Computed values

Si (Fd3̄m), ordered alloy with B substituting for 1 of 8 Si atoms, neutral Si7B cell of symmetry P-43m, in tension along [111], other stresses relaxed / DFT-r2SCAN / strain energy at 15% tensile strain: 185.2 meV atom⁻¹ / strain energy at 17.5% tensile strain: 245.5 meV atom⁻¹ / strain energy at 18.2% tensile strain: 263.7 meV atom⁻¹ / strain energy at 18.8% tensile strain: 276.6 meV atom⁻¹ / strain energy at 19.4% tensile strain: 292.2 meV atom⁻¹